{"formula": "a-InGaZnO4 model prepared by cooling at 3 K/ps", "case": "O atom (bonded to 2 In, 1 Ga and 1 Zn; 2.88 Å from the defect) at an O vacancy (charge 0; the missing O was bonded to 2 In and 1 Ga; nearest metals Ga at 1.6 Å, In at 1.8 Å, In at 2.4 Å, Ga at 3.3 Å and Zn at 3.4 Å)", "xc": "HSE06 on r2SCAN geometries", "remark": "such values missed their lab check; a learned potential made the glass", "electric quadrupole coupling constant C_Q of the O-17 nucleus [MHz]": -2.68}